Computed values

c-silicon, F_{i}-Au_{Si} complex, charge -1, spin 1/2, about Cs symmetry, nucleus: Si with 3 Si at 2.31 to 2.33 Å and 1 Au at 2.34 Å, 4.03 Å from the atom with the most spin, mean of 2 alike | hybrid DFT (HSE06) (remark: sensitive to the k-mesh; the isotropic part lacks core polarization) | isotropic ²⁹Si hyperfine coupling a: -6.95 MHz | axial ²⁹Si hyperfine coupling b (A∥ = a + 2b): -6.29 MHz